Calculated properties

PbUO4 in Pbcm, interstitial O
functional: r²SCAN with HSE06 band edges
remark: further charges may be stable
transition level ε(0/-2) measured from the VBM: 1.56 eV
transition level ε(0/-2) measured down from the CBM: 1.57 eV